Simulation summary

r2SCAN+rVV10 gives beta-tungsten hexachloride an electron mass m* in the basal (ab) plane of 2.1 mₑ and an effective mass of electrons along the crystallographic c axis of 0.72 mₑ.
r2SCAN predicts that Cr₃RhS₆ (R-3) has a bulk elastic modulus of 82 GPa.